Computed values

We ran r2SCAN+rVV10 on an Al3RhSc3Si2(10-10) slab [P-62m, no. 189] (11.4 Å thick film) and found that its density of states within about 0.2 eV of the Fermi level is 0.400 states/eV per atom. We ran hybrid DFT (HSE06) on a Nb3V5(100) slab [Cmmm, no. 65] (7.8 Å thick film) and found that its theoretical band gap is 0.0 eV. When a vanadium-on-tin substitution in rhombohedral CdO3Sn (1 in every 8 substituted) is calculated with MS1 (remark: doubtful: it includes the strain energy of another functional's geometry), the substitution energy is -2.1 eV. When a neutral vacant sulfur site (site 2 of 7) in Mo3NbS7Se [Cm, no. 8] (supercell size: 24 atoms, reference: pure elements) is calculated with rVV10, the formation energy is 3.2 eV. We ran DFT-PBEsol on a neutral vacant sulfur site in AgC2N2H4S [P-1, no. 2] (cell size N_atoms = 60) and found that its mean outward shift of the defect site's first shell of neighbours is -0.095 Å and its largest shift of a host atom is 0.396 Å. When the (100) surface of tetragonal zircon BiVO4 [I41/amd] (3.7 Å film) is calculated with hybrid DFT (HSE06), the electron affinity is 3.5 eV. When a 2D sheet of GeSb2Se4 [R3m, no. 160] (number of layers: 1) is calculated with r2SCAN+rVV10, the formation energy is -0.2 eV/atom. We ran hybrid DFT (HSE06) on a vanadium-on-copper substitution in L12 AuCu3 (1 in every 24 substituted) (remark: doubtful: it includes the strain energy of another functional's geometry) and found that its substitution energy is 0.2 eV. When a sulfur-on-fluorine substitution in a sheet of F2O2U (1 in every 14 substituted) is calculated with hybrid DFT (HSE06) (remark: doubtful: it includes the strain energy of another functional's geometry), the substitution energy is 5.9 eV. When a neutral Ti-on-Nb antisite (site 2 of 3) in Nb2TiC3 [C2/m] (36-atom cell, from the pure elements) is calculated with DFT (r2SCAN), the formation energy is -0.8 eV. When a LaP5Y4(001) slab [Immm, no. 71] (10.0 Å thick film) is calculated with optB88-vdW (remark: doubtful: it includes the strain energy of another functional's geometry), the surface energy is 1.7 J/m2. When a phosphorus-on-carbon substitution (next to 2 Hf and 4 V) in C3Hf2V [I4/mmm, no. 139] (1 in every 15 substituted) is calculated with BLYP (remark: doubtful: it includes the strain energy of another functional's geometry), the substitution energy is -0.4 eV.